At the r²SCAN level, an O atom (bonded to 3 In; 3.32 Å from the defect) at an O vacancy (charge 0; the missing O was bonded to 2 In and 1 Ga; nearest metals Ga at 1.9 Å, In at 1.9 Å, In at 2.4 Å, Zn at 3.3 Å and Zn at 3.4 Å) in InGaZnO₄ in a low-density amorphous state at 4.75 g/cm³ (remark: not checked against measurements; a learned potential made the glass; the structure isn't a minimum in HSE06; with the core hole its sign may differ) shows an initial-state O 1s binding-energy shift (relative to its element's mean in the defect-free film) of 0.47 eV and an initial-state O 1s binding-energy shift (relative to the same atom without the defect) of -0.07 eV.
At the r²SCAN level, an O atom (bonded to 3 In and 1 Ga; 3.72 Å from the defect) at an O vacancy (charge 0; the missing O was bonded to 3 In and 1 Zn; nearest metals In at 1.7 Å, In at 2.1 Å, Zn at 2.3 Å, In at 2.4 Å and Zn at 3.3 Å) in amorphous mixed oxide of indium, gallium and zinc in the atomic proportions 4:1:1 (remark: not checked against measurements; a learned potential made the glass; it may ionize in a larger cell; with the core hole its sign may differ) shows an initial-state O 1s binding-energy shift (relative to its element's mean in the defect-free film) of 0.53 eV and an initial-state O 1s binding-energy shift (relative to the same atom without the defect) of -0.06 eV.
At the r²SCAN level, an O atom (bonded to 4 Ga; 3.17 Å from the defect) at an O vacancy holding one H (charge -1; as H on metal; the missing O was bonded to 3 Ga; nearest metals Ga at 1.7 Å, Ga at 1.9 Å, Ga at 2.3 Å, Ga at 3.4 Å and Ga at 3.6 Å) in amorphous Ga2O3 (remark: not checked against measurements; a learned potential made the glass; metals trap two of the electrons, and in HSE06 such forms are almost never as stable as charge +1; without the cell's charged background, about 0.2 eV higher per unit of positive charge; with the core hole its sign may differ) shows an initial-state O 1s binding-energy shift (relative to its element's mean in the defect-free film) of 0.66 eV and an initial-state O 1s binding-energy shift (relative to the same atom without the defect) of 0.00 eV.
According to r²SCAN, an O atom (neighbours Ga at 1.83 Å (which has 4 O), Ga at 1.92 Å (4 O), Ga at 2.15 Å (5 O)) in amorphous mixed oxide of indium, gallium and zinc in the atomic proportions 1:4:1 (defect-free, quenched sample 2) (remark: not checked against measurements; a learned potential made the glass) has an initial-state O 1s binding-energy shift (relative to its element's mean in the defect-free film) of 0.22 eV.
According to r²SCAN, an O atom (bonded to 2 Ga and 1 Zn; 3.70 Å from the defect) at interstitial H (charge -1; as H on metal; nearest metals Ga at 1.7 Å, Ga at 1.8 Å, Ga at 3.2 Å, Ga at 3.3 Å and Ga at 3.6 Å) in amorphous Ga-Zn oxide (Ga:Zn = 2:1) (remark: not checked against measurements; a learned potential made the glass; usually not the lowest form at this charge; includes a lasting rearrangement of the glass; without the cell's charged background, about 0.2 eV higher per unit of positive charge; with the core hole its sign may differ) has an initial-state O 1s binding-energy shift (relative to its element's mean in the defect-free film) of -0.05 eV and an initial-state O 1s binding-energy shift (relative to the same atom without the defect) of -0.26 eV.
At the r²SCAN level, an O atom (bonded to 2 Ga and 1 Zn; 3.54 Å from the defect) at interstitial H (charge +1; as a hydroxyl; nearest metals Ga at 2.4 Å, Zn at 2.4 Å, Zn at 2.4 Å, Zn at 2.7 Å and Zn at 2.9 Å) in amorphous gallium zinc oxide with an atomic Ga:Zn ratio of 1:2 (remark: not checked against measurements; a learned potential made the glass; includes a lasting rearrangement of the glass; without the cell's charged background, about 0.2 eV higher per unit of positive charge; with the core hole its sign may differ) shows an initial-state O 1s binding-energy shift (relative to its element's mean in the defect-free film) of 0.24 eV and an initial-state O 1s binding-energy shift (relative to the same atom without the defect) of -0.04 eV.
At the r²SCAN level, an O atom (bonded to 3 In and 1 Ga; 3.01 Å from the defect) at an O vacancy holding one H (charge +1; as H on metal; the missing O was bonded to 3 In; nearest metals In at 2.0 Å, In at 2.1 Å, In at 2.2 Å, In at 3.2 Å and Ga at 3.6 Å) in amorphous mixed oxide of indium, gallium and zinc in the atomic proportions 3:1:1 (remark: not checked against measurements; a learned potential made the glass; without the cell's charged background, about 0.2 eV higher per unit of positive charge; with the core hole its sign may differ) shows an initial-state O 1s binding-energy shift (relative to its element's mean in the defect-free film) of 0.58 eV and an initial-state O 1s binding-energy shift (relative to the same atom without the defect) of 0.17 eV.
At the r²SCAN level, an O atom (bonded to 3 In and 1 Zn; to 2 In and 1 Zn without the defect; 3.54 Å from the defect) at an O vacancy (charge +2; the missing O was bonded to 4 In; nearest metals In at 2.3 Å, In at 2.5 Å, In at 2.6 Å, In at 2.7 Å and Zn at 3.2 Å) in amorphous indium zinc oxide with an atomic In:Zn ratio of 5:1 (remark: not checked against measurements; a learned potential made the glass; without the cell's charged background, about 0.2 eV higher per unit of positive charge; with the core hole its sign may differ) shows an initial-state O 1s binding-energy shift (relative to its element's mean in the defect-free film) of 0.02 eV and an initial-state O 1s binding-energy shift (relative to the same atom without the defect) of 0.22 eV.
At the r²SCAN level, an O atom (bonded to 1 Ga and 2 Zn; 2.44 Å from the defect) at interstitial H (charge -1; as H on metal; nearest metals Zn at 1.7 Å, Zn at 1.8 Å, Zn at 1.9 Å, In at 3.3 Å and In at 3.3 Å) in amorphous mixed oxide of indium, gallium and zinc in the atomic proportions 5:1:3 (remark: not checked against measurements; a learned potential made the glass; usually not the lowest form at this charge; without the cell's charged background, about 0.2 eV higher per unit of positive charge; with the core hole its sign may differ) shows an initial-state O 1s binding-energy shift (relative to its element's mean in the defect-free film) of -0.62 eV and an initial-state O 1s binding-energy shift (relative to the same atom without the defect) of -0.61 eV.
At the r²SCAN level, an O atom (bonded to 4 Ga; to 3 Ga without the defect; 2.91 Å from the defect) at an O vacancy holding one H (charge -1; as H on metal; the missing O was bonded to 3 Ga; nearest metals Ga at 1.5 Å, Ga at 1.7 Å, Ga at 1.9 Å, Ga at 3.3 Å and Ga at 3.5 Å) in amorphous gallium zinc oxide with an atomic Ga:Zn ratio of 5:1 (remark: not checked against measurements; a learned potential made the glass; metals trap two of the electrons, and in HSE06 such forms are almost never as stable as charge +1; without the cell's charged background, about 0.2 eV higher per unit of positive charge; with the core hole its sign may differ) shows an initial-state O 1s binding-energy shift (relative to its element's mean in the defect-free film) of -0.11 eV and an initial-state O 1s binding-energy shift (relative to the same atom without the defect) of -0.32 eV.
At the r²SCAN level, an O atom (bonded to 1 In and 3 Zn; 2.63 Å from the defect) at an O vacancy holding two H (charge 0; as two H on metals; the missing O was bonded to 3 In and 1 Zn; nearest metals In at 2.1 Å, Zn at 2.1 Å, In at 2.2 Å, In at 2.6 Å and Zn at 2.9 Å) in amorphous In-Zn oxide (In:Zn = 1:3) (remark: not checked against measurements; a learned potential made the glass; with the core hole its sign may differ) shows an initial-state O 1s binding-energy shift (relative to its element's mean in the defect-free film) of 0.03 eV and an initial-state O 1s binding-energy shift (relative to the same atom without the defect) of 0.05 eV.
According to r²SCAN, an O atom (bonded to 2 In, 1 Ga and 1 Zn; 3.84 Å from the defect) at an O vacancy (charge +2; the missing O was bonded to 3 In and 1 Ga; nearest metals Ga at 2.2 Å, In at 2.3 Å, In at 2.4 Å, In at 2.5 Å and Zn at 3.2 Å) in amorphous mixed oxide of indium, gallium and zinc in the atomic proportions 3:1:2 (remark: not checked against measurements; a learned potential made the glass; without the cell's charged background, about 0.2 eV higher per unit of positive charge; with the core hole its sign may differ) has an initial-state O 1s binding-energy shift (relative to its element's mean in the defect-free film) of 0.34 eV and an initial-state O 1s binding-energy shift (relative to the same atom without the defect) of 0.56 eV.